Simulation summary

| Crystal | Case | Theory | Remark | Result |
|---|---|---|---|---|
| aminated monoclinic HfO₂(001) with 3.8 bridging NH₂ and 3.8 bridging OH per nm² | band of the symmetric N-H stretch of NH2 bonded to two Hf (3 modes per cell) at the reacting site before the step N-H* + HfCl4 → N-HfCl3* + HCl, cell covering 1.1 square nanometres | r²SCAN+rVV10 | such values missed their lab check in r2SCAN+rVV10 | intensity-weighted band center in the harmonic approximation 3474 cm^-1; anharmonic wavenumber estimated from a Morse potential 3316 cm^-1; ν̃_harm with H replaced by ²H 2512 cm^-1 |
| OH-terminated α-cristobalite SiO₂(101) with 4.9 single Si-OH groups per nm² | band of the O-H stretch of weakly hydrogen-bonded OH bonded to Si (2 modes per cell) at the reacting site after the step O-SiMe3* + ZrCl4 → O-ZrCl3* + SiMe3Cl (earlier: SiMe3(NMe2) binds at O-H and loses NMe2 as HNMe2), cell covering 1.6 square nanometres | DFT-PBEsol | such values missed their lab check in r2SCAN+rVV10; the product may have lower forms | intensity-weighted band center in the harmonic approximation 3597 cm^-1 |